Computed values

Formula  System  Theory  Remark  Result
Ga-site vacancy close to the interface of Si$_3$N$_4$ on the polar Al$_{0.25}$Ga$_{0.75}$N faces  at 0.7 Å into Al$_{0.25}$Ga$_{0.75}$N off interface 1, the Al$_{0.25}$Ga$_{0.75}$N (0001) metal-polar face bordering Si$_3$N$_4$, with bonds to 4 N  hybrid DFT (HSE06)  one site in one model; a metastable level; includes a wider rearrangement of the stack; this method missed its lab check  vertical level above valence band of Al0.25Ga0.75N (charge +2 to +1) 1.53 eV; relaxation energy after the vertical transition (charge +2 to +1) 0.80 eV; vertical level above valence band of Al0.25Ga0.75N (charge +1 to +2) 0.25 eV; relaxation energy after the vertical transition (charge +1 to +2) 0.48 eV; mass-weighted displacement ΔQ between the charge states (+2/+1) 1.9 amu^½ Å
N on O's site near the interface of Al2O3 on Al0.25Ga0.75N(0001)  4.7 Å into the amorphous Al2O3 from interface 1, the Ga face, (0001), of Al0.25Ga0.75N against Al2O3, at a site bonded to 3 Al  hybrid DFT (HSE06)  one site in one model; this method missed its lab check; includes rebonding  vertical level above valence band of Al0.25Ga0.75N (charge 0 to -1) 2.95 eV; relaxation energy after the vertical transition (charge 0 to -1) 1.62 eV; mass-weighted displacement ΔQ between the charge states (0/-1) 3.6 amu^½ Å